{"compound": "tetragonal ZrTiPd₂Cu₂In₂", "space_group": "P4̄m2", "method": "r²SCAN", "elastic stiffness constant C11 [GPa]": 225, "elastic stiffness constant C12 [GPa]": 74.2, "elastic stiffness constant C13 [GPa]": 132, "elastic stiffness constant C33 [GPa]": 166, "elastic stiffness constant C44 [GPa]": 70.9, "elastic stiffness constant C66 [GPa]": 16.8}
{"compound": "monoclinic potassium thallium chromium chloride (K₂TlCrCl₆)", "space_group": "P2₁/c", "method": "HSE06", "magnitude of the largest Cr magnetic moment within atomic spheres [Bohr magnetons]": 2.78}